Computed values

defect chalcopyrite HgGa$_2$S$_4$ was studied in DFT-r2SCAN, where its harmonic mean of the directional hole effective masses equals 0.465 m₀.
Within PBE+D3(BJ), W2S3Se (space group P3m1) is found to have a harmonic mean of the directional hole effective masses of 0.678 m₀.
An atomically thin sheet of tungsten molybdenum selenide WMoSe$_4$ (-1.6% biaxial strain in its plane) was studied in DFT-PBE, where its harmonic mean of the directional hole effective masses equals 0.566 m₀, its energy relative to the unstrained structure equals 7.742 meV per atom and its mean normal membrane stress (tension positive) equals -2.359 N/m.
Within optB88-vdW, orthorhombic hafnium titanium oxide HfTiO$_4$ (space group Pmn2$_1$, orthorhombic) (at 20 GPa) is found to have a harmonic mean of the directional hole effective masses of 3.333 m₀.